DFT results

We ran HSE06 on r2SCAN geometries on an O atom (bonded to 2 In and 2 Zn; 2.06 Å from the defect) at interstitial H (charge -1; as a hydroxyl; nearest metals In at 2.4 Å, In at 2.6 Å, Zn at 2.7 Å, Zn at 2.7 Å and In at 2.8 Å) in a-In-Zn-O (cation ratio In:Zn = 2:1) (remark: such values missed their lab check; a learned potential made the glass; it may ionize in a larger cell; metals trap two of the electrons, and in HSE06 such forms are almost never as stable as charge +1) and found that its electric quadrupole coupling constant C_Q of the O-17 nucleus is 2.50 MHz.
We ran r2SCAN+rVV10 on the band of the Si-O stretch of OH bonded to Al and Si (one mode per cell) at the reacting site after the step Al-O-H* + HfCl4 → Al-O-HfCl3* + HCl (earlier: AlMe3 monomer binds at O-H and loses Me as CH4, then H2O replaces the grafted group's Me with OH, releasing CH4 (twice)) on Q³ α-cristobalite SiO2(101) surface (4.9 SiOH nm⁻²) (in-plane cell area of 1.6 nm²) (remark: not checked against measurements; the product may have lower forms) and found that its IR intensity per cell from the dynamic dipole normal to the surface is 49 km/mol.
We ran RPBE on r2SCAN geometries on Cr migration by the vacancy mechanism in IrO2 (space group P42/mnm) (on Ir's site, paired with a vacancy of Ir) (remark: the same calculation in r2SCAN missed its lab check) and found that its Ea for diffusion at constant cv is 3.90 eV.
When N_i at the 1/2⟨110⟩ 60° dislocation in Pt (platinum) (space group Fm-3m, No. 225) (1/2⟨110⟩(111) slip system, dislocation line along ⟨110⟩, one defect every 8.3 Å along the dislocation) is calculated with r2SCAN on PBEsol geometries (remark: this method missed its lab check in other metals), the defect–dislocation binding energy, positive for attraction is 0.78 eV.
We ran HSE on Si on Ga's site with added H near the interface of Al2O3 on GaN(0001) (depth 3.5 Å in the GaN, Ga-polar (0001) face against Al2O3, interface 1) (remark: one site in one model; the passivant doesn't stay bonded at the defect; its depth differs with its charge; not checked against measurements) and found that its E_bind(H) (relative to the isolated atom, εF at the VBM of GaN, positive if exothermic) is 3.25 eV and its E_bind(H) (isolated-atom reference, exothermic positive, EF at midgap of GaN) is 1.64 eV.
When N on C's site next to a vacancy of C in C (space group Fd-3m) (charge 0, spin 1/2, about Cs symmetry, nucleus: C with 4 C at 1.53 to 1.55 Å, 4.41 Å from the atom with the most spin) is calculated with DD-PBE0 on HSE06 geometries (remark: may be spin-contaminated), the isotropic ¹³C hyperfine coupling constant is -24.3 MHz, the b(¹³C) (where A∥ = a + 2b) is -3.85 MHz and the site spin magnetisation (Voronoi-cell integration) is -0.031 electrons.
We ran HSE06 ΔSCF on r2SCAN+rVV10 geometries on a C atom (in C2H3O2; bonded to 2 O and C) of reacted acetic acid (split into C2H3O2 (on Y) and H (on O)) on fluorinated bixbyite Y2O3(111) surface (3.1 bridging F/nm²) (adsorbate coverage of 0.52 per nm²) (remark: not checked against measurements; other products may be lower; less sure, as electrons probably drifted into a level that the hole pulls down) and found that its C 1s binding energy shift relative to C bonded to 2 O and C in gas-phase AcOH is -1.64 eV.
When the reaction Al(CH3)2Cl* → Al(CH3)2* + Cl* on Al-terminated RuAl(100) precovered with 1.9 PF3 per nm² (in-plane cell area 1.07 nm²) is calculated with rev-vdW-DF2 (remark: this method missed its lab check on clean surfaces' barriers), the transition-state energy relative to the gas-phase reactant is -1.52 eV and the transition-state destabilization relative to the clean surface, both energies referenced to the gas (positive = less stable) is -0.28 eV.
We ran rev-vdW-DF2 on an ordered monolayer of the carboxylic acid C13H10O2 (R-COOH → RCOO* + ½ H2, R = biphenyl-4-yl) on bare Ir(111) (4.49 molecules per nm², 2 per cell) (remark: this kind of calculation missed its lab check; such changes were mostly too negative) and found that its work function shift ΔΦ on coating is -2.47 eV.
When the reaction Co(tmeda)Cl2* → Co(CH3N(CH2)CH2CH2N(CH3)CH3)Cl2* + H* on Co/Si-terminated CoSi(100) precovered with 14.1 Si per nm² (1.56 nm² cell, tmeda: tetramethylethylenediamine) is calculated with harmonic transition-state theory on r2SCAN+rVV10//rev-vdW-DF2 (remark: the same calculation in rev-vdW-DF2 missed its lab check on clean surfaces' barriers; the surface itself rearranges; an adsorbed state may be short-lived; the energy of spin polarization is rev-vdW-DF2's; the slab's lower magnetic state isn't used; may be too fast, as any rise to the separated fragments isn't counted), the log10 of the rate constant of the forward reaction in s⁻¹ at 200 °C is -2.6, the log10 of the rate constant of the forward reaction in s⁻¹ at 300 °C is 0.4 and the log10 of the rate constant of the forward reaction in s⁻¹ at 400 °C is 2.5.
When an adlayer of CO on Rh(100) (1.16 nm² cell) is calculated with rev-vdW-DF2 (remark: a forced packing, past saturation; lies above a mixture of thinner and denser layers in rev-vdW-DF2), the average binding energy per adsorbate at 14.6 per nm², with negative meaning bound is -1.57 eV.
We ran r²SCAN on phosphorus on the sulfur sublattice at the S-core 30° Shockley partial dislocation in ZnS (zinc sulfide) (space group F-43m, No. 216) (Burgers vector 1/6⟨112⟩, line along ⟨110⟩, glide plane (111), core structure: glide set, unreconstructed, one defect per 15.2 Å of line) and found that its P nearest-neighbour distance at the dislocation core (q = +1) is 2.22 Å, its Löwdin Q(P), core site, charge state +1 is -0.83 e, its distance of the lowest-energy site from the dislocation core centre, charge state +1 is 0.5 Å and its excess Voronoi volume, in the undecorated dislocation core, of the lowest-energy site for defect charge +1 is 10.1 %.
When an orthorhombic (Pca2_1) Hf0.5Zr0.5O2(001) ferroelectric capacitor with N-terminated TiN(111) electrodes at zero bias (8 cation planes thick, ordered alloy, rock-salt TiN strained to the film, abrupt single-domain model, polarization relative to cubic fluorite, 1/2 O removed per outermost cation at the top interface, polarized toward the top interface) is calculated with RPBE on r2SCAN+rVV10 geometries (remark: the same calculation in HSE06 missed its lab check; an electrode reconstructed), the φBn at the interface where P points from the electrode into the film is 2.27 eV, the Φn (P pointing toward the interface) is 2.48 eV, the p-type Schottky barrier with polarisation pointing away from the interface is 1.91 eV and the EF − EV at the interface that the polarisation points towards is 1.70 eV.
When a Ga atom (neighbours O at 1.82, 1.84, 1.86 and 1.86 Å; nearest metal Ga at 2.97 Å; 4.01 Å from the defect) at an O vacancy holding one H (charge 0; as H on metal; the missing O was bonded to 3 Ga; nearest metals Ga at 1.9 Å, Ga at 2.1 Å, Ga at 2.1 Å, Ga at 3.1 Å and Ga at 3.6 Å) in non-crystalline Ga2O3 is calculated with LAK on r2SCAN geometries (remark: a learned potential made the glass; this form is never the stable one in HSE06), the s-like net spin within the atom's PAW radius is 0.008 electrons, the on-site p spin magnetisation within the PAW radius is 0.007 electrons and the net spin of d character in the atom's projector augmented-wave sphere is 0.001 electrons.
We ran LAK on r2SCAN geometries on a Ga atom (with a share of the trapped electrons; neighbours O at 1.84, 1.92 and 1.98 Å; nearest metal In at 2.86 Å; 1.84 Å from the defect) at an O vacancy holding one H (charge -1; as H on metal; the missing O was bonded to 2 In, 1 Ga and 1 Zn; nearest metals Ga at 1.8 Å, In at 2.1 Å, In at 2.2 Å, Zn at 2.2 Å and In at 3.5 Å) in amorphous In-Ga-Zn-O (In:Ga:Zn = 5:1:3) (remark: such values missed their lab check; a learned potential made the glass; it may ionize in a larger cell; metals trap two of the electrons, and in HSE06 such forms are almost never as stable as charge +1) and found that its ⁷¹Ga quadrupole coupling constant (C_Q) is -19.2 MHz and its electric-field-gradient (EFG) asymmetry η is 0.75.
When a Cr-for-Al substitution in wurtzite aluminum nitride (charge -1, spin 2, about C3v symmetry, nucleus: Al with 4 N at 1.88 to 1.90 Å, 5.36 Å from the atom with the most spin, mean of 6 alike) is calculated with HSE (remark: the isotropic part lacks core polarization), the a_iso(²⁷Al) is 0.29 MHz and the axial part b of the aluminum-27 hyperfine interaction (A∥ = A_iso + 2b) is 0.14 MHz.